First-principles data

Within BEEF-vdW, Y2Ga3ScN6 in C2 (remark: doubtful: it includes the strain energy of another functional's geometry) is found to have a ΔE_mix vs. C2/m Y₅ScN₆ and C2/m Ga₅ScN₆ of 79.07 meV atom⁻¹. ScGa₄YN₆ in C2/m was studied in PET-MAD-S 1.6 (machine-learned potential) (remark: doubtful: the cell and its end members may not have kept one structure), where its ΔE_mix vs. C2/m Y₅ScN₆ and C2/m Ga₅ScN₆ equals 65.15 meV atom⁻¹.